Within PBEsol, TaTi₄C₅ (space group R3̄m) is found to have an a of 3.066 Å, a cell parameter along the c axis of 37.37 Å, a crystallographic density D_x of 7.082 g/cm3, an average nearest-neighbour interatomic distance of 2.157 Å, a shortest center-to-vertex distance in the C coordination polyhedron of 2.143 Å and a largest C–ligand distance in the first coordination shell of 2.189 Å.